First-principles data

Calculations on 2H-molybdenum(IV) sulfide with G₀W₀@r2SCAN (with r2SCAN's spin-orbit coupling added) yield a calculated minimum direct band gap (G0W0+SOC) of 2.02 eV and a lowest direct bandgap relative to the fundamental bandgap (one-shot GW with spin-orbit interaction) of 0.62 eV.
With G₀W₀@r2SCAN (with r2SCAN's spin-orbit coupling added), we obtain for CaBi2Se4 (R-3m) a calculated minimum direct band gap (G0W0+SOC) of 0.77 eV and a lowest direct bandgap relative to the fundamental bandgap (one-shot GW with spin-orbit interaction) of 0.00 eV.
With G₀W₀@r2SCAN (with r2SCAN's spin-orbit coupling added), we obtain for TlSe-type thallium indium telluride a calculated minimum direct band gap (G0W0+SOC) of 1.20 eV and a lowest direct bandgap relative to the fundamental bandgap (one-shot GW with spin-orbit interaction) of 0.11 eV.
With G₀W₀@r2SCAN (with r2SCAN's spin-orbit coupling added), we obtain for InSiTe3 (No. 162) a calculated minimum direct band gap (G0W0+SOC) of 1.32 eV and a lowest direct bandgap relative to the fundamental bandgap (one-shot GW with spin-orbit interaction) of 0.38 eV.